DFT results

With DFT (r2SCAN), we obtain for a Bi dopant on a Si site in beta-silicon nitride (defect charge of -1) a Bader effective charge of an individual Si atom at a distance of 3.7 Å from the defect center of 3.07 e, a Bader effective charge of an individual N atom at a distance of 3.8 Å from the defect center of -2.31 e, a Bader effective charge of an individual Si atom at a distance of 3.8 Å from the defect center of 3.07 e and a Bader effective charge of an individual N atom at a distance of 5.3 Å from the defect center of -2.32 e.

With r2SCAN on r2SCAN+rVV10 geometries, we obtain for a surface Si atom (bonded to H and 3 Si; 0.9 Å below the adsorbate-free surface's top heavy atom) beside reacted F2 (split into 2 × F (on Si)) on Si(111) slab with every first-layer Si singly terminated by H (areal coverage of 0.87 per square nanometer) (remark: other products may be lower) a ground-state Bader charge of Si of 0.44 e and a Bader atomic charge q(Si) in the core-hole final state, hole charge counted of -0.84 e.

With r2SCAN on r2SCAN+rVV10 geometries, we obtain for a Si atom (in C5H13OSi; bonded to O and 2 C, and to O of the surface) of the adsorbed product of the step O-SiMe2(NMe2)* + iPrOH → O-SiMe2(OiPr)* + HNMe2 (earlier: SiMe2(NMe2)2 binds at O-H and loses NMe2 as HNMe2) on hydroxylated α-cristobalite SiO₂(101) (single silanols, 4.9 OH/nm²) (areal coverage of 0.61 per square nanometer) (remark: the product may have lower forms) a ground-state Bader charge of Si of 3.00 e, a Bader atomic charge q(Si) in the core-hole final state, hole charge counted of 2.58 e and a change in adsorbate Bader electron population from the ground state to the core-hole state (overestimates electron transfer) of 0.20.